Experiment gives ZnAl2Se4 (I-4) a density of 4.37 g/cm³ (direct experimental density, not x-ray). Within r²SCAN, defect chalcopyrite zinc aluminum selenide is found to have a density of 4.27 g/cm³, an energy above competing phases of -30 meV/atom and a cohesive energy of 3.67 eV/atom. triclinic LiAsClF5 [P1, triclinic] was studied in HSE06, where its calculated least direct gap equals 5.40 eV. Within PBE, the Cu3Au-type TiPt3 (221) surface is found to have a surface energy of 1.99 J/m2. Within r2SCAN+rVV10, cubic AcSBr [F-43m, cubic] is found to have a formation energy of -2.38 eV/atom.